DFT results

bare Mo(110), ordered monolayer of the phosphonic acid C12H24F3O3P (R-PO(OH)2 → RPO3H* + ½ H2, R = 12,12,12-trifluorododecyl)
functional: BEEF-vdW on rev-vdW-DF2 geometries
remark: this kind of calculation missed its lab check
energetically most favorable coverage on a per-molecule basis (out of 3.58, 4.09 and 4.77): 3.58 molecules/nm²

bare Cu2O(111) surface, ordered monolayer of the amine C6H7N (R-NH2 → RNH2*, R = phenyl)
functional: optB88-vdW on rev-vdW-DF2 geometries
remark: this kind of calculation missed its lab check; a non-stoichiometric surface may be more stable; at one density or more, not every molecule is bonded to the surface; at one density or more, includes a rearrangement of the surface
molecular surface concentration (3.23 or 4.84, whichever has the lower energy per molecule): 3.23 molecules/nm²

clean Cu(100), ordered monolayer of the amine C8H19N (R-NH2 → RNH2*, R = octyl)
functional: BEEF-vdW on rev-vdW-DF2 geometries
remark: this kind of calculation missed its lab check; at one density or more, not every molecule is bonded to the surface
energetically most favorable coverage on a per-molecule basis (out of 3.94, 4.51 and 5.26): 4.51 molecules/nm²

clean Ru(0001), ordered monolayer of the phosphonic acid C11H26NO3P (R-PO(OH)2 → RPO3H* + ½ H2, R = 11-aminoundecyl)
functional: optB88-vdW on rev-vdW-DF2 geometries
remark: this kind of calculation missed its lab check
energetically most favorable coverage on a per-molecule basis (out of 3.17, 3.97 and 4.54): 4.54 molecules/nm²

clean monoclinic HfO2(-111), ordered monolayer of the carboxylic acid C3H6O2 (R-COOH → RCOO* + H*, R = ethyl, H* on a surface anion)
functional: r2SCAN+rVV10 on rev-vdW-DF2 geometries
remark: this kind of calculation missed its lab check
molecular surface concentration (2.29 or 4.58, whichever has the lower energy per molecule): 2.29 molecules/nm²

clean W(110), ordered monolayer of the alcohol C8H18O (R-OH → RO* + ½ H2, R = octyl)
functional: BEEF-vdW on rev-vdW-DF2 geometries
remark: this kind of calculation missed its lab check
energetically most favorable coverage on a per-molecule basis (out of 3.54, 4.04 and 4.72): 4.04 molecules/nm²